First-principles data

Calculations on Ru(Al) in tetragonal Al (I4/mmm) (with 6.25% ruthenium) with HSE yield a DOS within ~0.4 eV of EF of 0.380 states/eV per atom. Calculations on the (010) surface of monoclinic Be2ZnSe3 (Cc) (11.3 Å slab) with HSE yield an average nearest-neighbor distance of 2.232 angstrom, an extent of the slab's atomic coordinates along the surface normal of 9.649 angstrom and a shortest interatomic distance of 2.139 angstrom. With MACE-MPA-0 (machine-learned potential), we obtain for orthorhombic Ta2CuCo3Al3 (Amm2) a K0 of 174 GPa. Calculations on neutral Se(Sn) in trigonal Sn2PtSe6 (P-31m) (periodic cell with 27 atoms) with r2SCAN+rVV10 yield an avg. 1NN radial relaxation around the defect (+ outward, − inward) of -0.022 angstrom and a maximum atomic displacement in the host lattice of 0.029 angstrom. Calculations on InCl3 (C2/m) with PET-OMat-S+D3(BJ) (machine-learned potential) yield a V/N of 26.8 A^3/atom. Calculations on the (010) surface of monoclinic Nb2VSe4 (C2/m) (5.2 Å slab) with LDA (remark: not the ground state) yield a DOS within ~0.2 eV of EF of 0.758 states/eV per atom, a spin polarization near the Fermi level of 24.42 % and a largest on-site spin moment of 2.241 Bohr magnetons. Calculations on Zn substituting for Si (4-fold site) in La2Pt4InSi3 (C222) (1 in 9) with HSE yield a DOS within ~0.4 eV of EF of 0.417 states/eV per atom. With r²SCAN, we obtain for monoclinic CoRhSb4 (Pc) a ΔEf of -0.30 eV per atom. Calculations on the (100) surface of SrRhSn (P4/nmm) (6.7 Å film) with GGA-PBEsol yield an E_surf of 0.78 J/m^2. With MS0, we obtain for monoclinic Y3Sc2GaSe6 (Cm) a ΔEf of -1.56 eV per atom. With MACE-MPA-0 (machine-learned potential), we obtain for orthorhombic In3BiS2SeTe3 (Imm2) a ΔEf of -0.19 eV per atom. Calculations on In(Pb) (site 3 of 7) in orthorhombic Pb7SSe4Te2 (Fmm2) (1-in-14 replacement) with r2SCAN+rVV10 (remark: doubtful) yield a net spin magnetic moment per cell of 0.333 Bohr magnetons and a largest on-site spin moment of 0.090 Bohr magnetons. Calculations on the (001) surface of monoclinic Fe3PdNi6 (P2_1/m) (8.2 Å slab) with HSE yield a workfunction of 4.24 eV. Calculations on tetragonal MgSc2Pt2 (P4/mbm) with revTPSS yield a DOS within ~0.4 eV of EF of 0.725 states/eV per atom. With GGA-PBEsol, we obtain for Cd(Ag) in orthorhombic YRhAuAg (Pmmm) (1-in-8 replacement) a DOS within ~0.4 eV of EF of 0.302 states/eV per atom. With LDA, we obtain for the (001) surface of tetragonal TiTa (P4/nmm) (19.3 Å slab) a calculated Eg of 0.00 eV.